DFT results

Task: estimate the a learned potential, harmonic, on a structure that the potential relaxed and DFT didn't result for orthorhombic AuK3CsSb (Cmcm) (element: Cs).
Answer: lowest Γ-point optical phonon frequency from a machine-learned potential (negative if imaginary) 25 1/cm, highest zone-centre mode wavenumber from an ML force field neglecting LO/TO splitting 152 1/cm, lowest cell-doubling zone-boundary phonon frequency (MLIP, imaginary modes shown as negative) 19 1/cm, wavenumber of the largest imaginary mode from a machine-learned force field (written as negative, 0 if absent) 0 1/cm, highest phonon wavenumber calculated with a machine-learning force field 155 1/cm and mean phonon frequency ⟨ω⟩ (MLIP) 76 1/cm